Simulation summary

[rVV10] nickel(II) chromite (NiCr2O4) (Fd-3m): calculated band gap = 0.00 eV [measured: optical gap = 1.8 eV (spinel, ceramic, 298 K, UV-Vis absorption)]
[B3LYP] rhombohedral praseodymium orthoaluminate (remark: 4f levels left out): calculated band gap = 5.99 eV
[G0W0@r2SCAN, plus r2SCAN's shift by spin-orbit coupling] tetragonal platinum monosulfide, structure relaxed at the r²SCAN level: calculated band gap = 1.34 eV [measured: optical gap = 0.8 eV (300 K, direct)]
[vdW-DF3-opt2] indium monoiodide (InI) (Cmcm): calculated band gap = 1.19 eV